Task: estimate the rev-vdW-DF2 result for a Sb substitutional on W (SbW) in TaWTe4 (space group P-6m2, hexagonal) (site fraction 1/4).
Answer: a-axis lattice constant 3.696 Å, c-axis length 13.72 Å, average nearest-neighbor distance at the 6-coordinate dopant site 2.961 Å and volume change per atom 3.269 %